{"compound": "MgPt3Cu2", "space_group": "Cmmm", "system": "neutral Mg vacancy", "method": "r2SCAN", "change in total supercell magnetisation on introducing a vacancy [μ_B]": 0.00}
{"compound": "GeTe2", "space_group": "P-3m1", "system": "(01-11) surface", "method": "r2SCAN+rVV10", "surface energy σ [J/m^2]": 0.35}
{"compound": "KAc₂SbTe₂", "space_group": "P3̄m1, trigonal", "method": "r2SCAN+rVV10", "net magnetization [μ_B/atom]": 0.00}
{"compound": "Au₂ThBr₄Cl₂", "space_group": "P4₂/mnm, tetragonal", "system": "face: (0 0 1)", "method": "r2SCAN+rVV10", "area-averaged γ of the equilibrium crystal shape (ECS) [J/m^2]": 0.14, "flatness of the equilibrium crystal habit": 1, "elongation of the Wulff shape": 1.19, "energy of formation of a 5 nm nanocrystal [eV per atom]": -1.063, "contribution of {001} to the surface area of the equilibrium crystal shape (ECS) [%]": 18}
{"compound": "ordered Mg₀.₅Zn₀.₅Al₂O₄", "space_group": "Pmma, orthorhombic", "method": "r2SCAN", "B_0 [GPa]": 206}
{"compound": "Ti₂Ge₂N", "space_group": "P6₃/mmc, hexagonal", "method": "r2SCAN", "crystallographic density D_x [g/cc]": 6.08, "energy relative to the most stable decomposition products [meV atom⁻¹]": 115, "energy of cohesion [eV per atom]": 5.32, "DOS at the Fermi level [per eV per atom]": 0.56}
{"compound": "polonium dioxide", "space_group": "Fm3̄m, cubic", "expt.": "density = 8.9 g/cm³", "method": "r2SCAN0", "calculated smallest valence-to-conduction band separation at the same k-point [eV]": 5.45, "crystallographic density D_x [g/cc]": 10.16}
{"compound": "B₆Sb", "space_group": "R3̄m, rhombohedral", "method": "r2SCAN", "B_0 [GPa]": 167}
{"compound": "Nb₃Re", "space_group": "Fm3̄m, cubic", "method": "r2SCAN", "formation energy from the elements [eV per atom]": -0.23}
{"compound": "Lu₃Au₃Sb₄", "space_group": "I4̄3d, cubic", "method": "r2SCAN", "net magnetization [μ_B/atom]": 0.00}
{"compound": "Sc₃Ag₂Zn₂", "space_group": "C2/m, monoclinic", "method": "r2SCAN", "formation energy from the elements [eV per atom]": -0.26}
{"compound": "Hf3Bi2", "space_group": "I4/mmm", "method": "optB86b-vdW", "formation energy from the elements [eV per atom]": -0.12}
{"compound": "Cu₆PtO₈", "space_group": "Pmmm, orthorhombic", "method": "r2SCAN", "crystallographic density D_x [g/cc]": 6.82, "energy relative to the most stable decomposition products [meV atom⁻¹]": 49, "energy of cohesion [eV per atom]": 4.14, "DOS at the Fermi level [per eV per atom]": 0.26}
{"compound": "Ba₂In₅As₅", "space_group": "Pnma, orthorhombic", "method": "r2SCAN+rVV10", "elongation of the Wulff shape": 1.1, "flatness of the equilibrium crystal habit": 1.05, "percentage area of the main crystallographic form in the equilibrium habit [%]": 39, "area-averaged γ of the equilibrium crystal shape (ECS) [J/m^2]": 0.65, "energy of formation of a 5 nm nanocrystal [eV per atom]": -0.585, "ECS sphericity": 0.92}
{"compound": "BiHgO₂Cl", "space_group": "P2₁/m, monoclinic", "system": "(100) surface", "method": "r2SCAN+rVV10", "ionization potential [eV]": 6.82}
{"compound": "LaBi₂Cu₃O₃Se₃", "space_group": "Pmmn, orthorhombic", "system": "(201) surface", "method": "r2SCAN", "surface energy σ [J/m^2]": 0.53}